First-principles data

Task: estimate the HSE result for an In atom (bonded to 5 O at 2.08 to 2.17 Å; 5.2 Å from the defect's centre; 1.2 Å into the amorphous InGaZnO4 from the interface) at an O vacancy with added H (charge +3; 2.4 Å into the amorphous InGaZnO4 from the interface) in a stack of bilayer model 2 of a-SiO2 on top of a-InGaZnO4 (remark: one small model of the interface; includes a wider rearrangement of the stack; an unsure alignment; atoms move off their sites; the passivant doesn't stay bonded at the defect).
Answer: intrinsic-atomic-orbital (IAO) charge of In (ground state) 1.27 e